Calculated properties

| Formula | Space group | System | Theory | Remark | no. of unpaired e⁻ (charge 0) | no. of unpaired e⁻ (charge -1) |
|---|---|---|---|---|---|---|
| C13H11ClCuN3 | Cmc21 | S on Cl's site | r2SCAN+rVV10 with HSE06 band edges | further charges may be stable | 1 | 0.00 |